DFT results

formula; case; method; remark; C_Q (e²qQ/h) of ¹⁷O [MHz]
InGaZnO4 in the amorphous phase; "O atom (bonded to 3 In and 1 Zn; 2.69 Å from the defect) at an O vacancy holding one H (charge +1; as H on metal; the missing O was bonded to 2 In and 1 Zn; nearest metals In at 2.1 Å, In at 2.1 Å, Zn at 2.3 Å, Ga at 2.9 Å and Zn at 3.1 Å)"; HSE06 on r2SCAN geometries; "such values missed their lab check; a learned potential made the glass; the structure isn't a minimum in HSE06"; -3.02
In-Ga-Zn oxide (amorphous, 2:1:1 metal atomic ratio); "O atom (bonded to 1 In, 1 Ga and 2 Zn; 2.67 Å from the defect) at an O vacancy holding one H (charge +1; as H on metal; the missing O was bonded to 2 In and 1 Ga; nearest metals In at 2.1 Å, In at 2.4 Å, Zn at 2.6 Å, Ga at 2.7 Å and Zn at 3.1 Å)"; LAK on r2SCAN geometries; "such values missed their lab check; a learned potential made the glass; the sign means little, as η is near 1"; -0.68
In2O3 in the amorphous phase; "O atom (bonded to 3 In; 2.52 Å from the defect) at interstitial H (charge -1; as a hydroxyl; nearest metals In at 2.2 Å, In at 2.4 Å, In at 2.5 Å, In at 3.0 Å and In at 3.4 Å)"; LAK on r2SCAN geometries; "such values missed their lab check; a learned potential made the glass; it may ionize in a larger cell; metals trap two of the electrons, and in HSE06 such forms are almost never as stable as charge +1"; 3.88
In-Ga-Zn oxide (amorphous, 1:1:2 metal atomic ratio); "O atom (bonded to 1 In and 3 Zn; 3.09 Å from the defect) at an O vacancy holding two H (charge +2; as one H on metal and a hydroxyl; the missing O was bonded to 1 In and 3 Zn; nearest metals Zn at 2.0 Å, Zn at 2.0 Å, In at 2.1 Å, Zn at 2.4 Å and Zn at 3.6 Å)"; HSE06 on r2SCAN geometries; "such values missed their lab check; a learned potential made the glass"; 1.70